## LiLaRu2O6 (P4/mmm)
PBE results
unit-cell edge length a: 3.960 angstrom
lattice constant c: 7.706 angstrom
density: 6.102 g/cm³
mean distance to the closest neighbouring atom: 2.098 angstrom
minimum distance from La to its nearest neighbors: 2.635 angstrom
distance from lanthanum to the furthest atom in its first coordination sphere: 2.800 angstrom

## hexagonal cadmium scandium tin oxide CdSc2SnO6 (#187)
LDA results
E_form: -2.56 eV atom⁻¹

## rock-salt potassium fluoride, at 2.5 GPa
r2SCAN results
electron band mass: 0.54 m_e

## rhombohedral HgPSe2 (#166), at 1 GPa
PBE results
ΔV/V0: -1.684 %

## monoclinic HfZr2SiO8 (#12), -2% uniaxial strain along [100]
PET-OMat-S+D3(BJ) (machine-learned potential) results
ΔE vs. the undeformed cell: 2.009 meV/atom
applied uniaxial stress (σ > 0 for tension): -2.763 GPa

## rhombohedral Nb2Mo4Co7 intermetallic (#160)
PW91 results
net spin moment: 0.11 Bohr magnetons per atom

## ScAlN2 (R3m), at 1.5 GPa
SevenNet-l3i5 (machine-learned potential) results
average volume per atom: 12.6 Å^3/atom

## rhombohedral lutetium gallium aluminum oxide LuGaAl2O6 (#146)
MACE-MPA-0 (machine-learned potential) results
Hill shear modulus: 89.59 GPa
E_Hill: 232.5 GPa
second-order elastic constant C11: 347.3 GPa
second-order elastic constant C12: 164.4 GPa
second-order elastic constant C13: 107.7 GPa
second-order elastic constant C33: 289.7 GPa